Ca3SiSe in Imma, -2% biaxial strain in the (001) plane; DFT-PBEsol; atomic volume: 29.2 Å^3/atom
cadmium selenide (CdSe) in Fm-3m; DFT-r2SCAN; DOS within ~0.2 eV of E_F: 0.174 states/eV per atom; mean Fermi velocity ⟨v_F⟩: 3.131 10⁵ m/s